According to DFT (r2SCAN), amorphous Al2O3 with a TiW metal gate (remark: a learned potential made the glass; this method failed a lab check: effective work function on HfO₂) has an effective work function of 3.72 eV.
According to DFT (r2SCAN), Ti on amorphous SiO2 (remark: a learned potential made the glass) has an effective work function of 3.74 eV, a work function of the parted electrode of 3.54 eV and a unrelaxed work of separation of 3.26 J/m².